Simulation summary

Formula  System  Theory  Remark  Molecular E_ads, negative for exothermic adsorption [eV]
non-crystalline HfO2 with an areal fluorine density of 6.7 atoms nm⁻²  MoO2Cl2 adsorbed on a full inhibitor layer of (dimethylamino)trimethylsilane (bound by SiMe3(NMe2) + F* → C2H6N* + SiC3H9F; 2.5 per nm²), less one molecule per cell,, simulation cell cross-section 1.19 nm²  ωB97M-V//r2SCAN+rVV10  not checked against measurements; one patch of a glass that a learned potential made; the slab has a lower form  -1.35